Ti2CrMo3 (R-3m)
functional: HSE06
theoretical band gap E_g: 0.00 eV

Ti2VPd (P42/mmc)
functional: HSE06
theoretical band gap E_g: 0.00 eV

Zr2Ge (I4/mcm)
functional: PET-MAD-S 1.6 (machine-learned potential)
atomic volume: 20.2 Å³/atom

TiSTe (P-3m1), -3% biaxial strain in the (0001) plane
functional: rVV10
density of states within about 0.2 eV of the Fermi energy: 0.554 states/eV per atom
ΔE vs. the undeformed cell: 16.29 meV/atom
direction-averaged in-plane stress σ_ip (positive for tension): -3.789 GPa

TaV3N4 (Cmm2)
functional: PBEsol
E_f: -1.34 eV atom⁻¹

Ta2ZrN3 (Ima2), on the lattice of Ta2NbN3
functional: r2SCAN
average nearest-neighbor distance: 2.063 Å
⟨d_NN⟩ (Zr site, 6-fold coordination): 2.205 Å

gallium arsenide
functional: r2SCANh
theoretical minimum vertical band gap: 1.557 eV
experimental value: band gap 1.42 eV (sphalerite, 298 K)

Mg2SrWO6 (C2/m)
functional: r2SCAN
calculated density: 5.201 g/cm^3
average nearest-neighbor distance: 1.978 Å
a: 10.84 Å
b lattice parameter: 5.382 Å
c lattice constant: 5.182 Å
lattice angle β of the conventional cell: 118.5 °

RbKCa2As2 (P4mm)
functional: HSE06
theoretical minimum vertical band gap: 2.193 eV

2H-YCuO2 (P63/mmc), +1.2% shear strain between [11-20] and [1-100]
functional: PBEsol
ΔE vs. the undeformed cell: 0.406 meV/atom
shear stress τ: 0.720 GPa

SrCaNiGa (R3m)
functional: r2SCAN+rVV10
density of states within about 0.2 eV of the Fermi energy: 0.828 states/eV per atom
Fermi velocity averaged over the Fermi surface: 3.960 10⁵ m/s

CaCuGe (P4/nmm)
functional: HSE06
lowest optical-branch frequency at the BZ center (negative for an imaginary mode): 79.51 1/cm